DFT results

- Si2Cl6* on Si-terminated Mo3Si(110) precovered by N(CH3)2* at 3.0 nm⁻², 1.35 nm² cell: rev-vdW-DF2 chlorine–silicon bond length in the adsorbate 2.05 Å, d_Si–Si of the adsorbed species 2.35 Å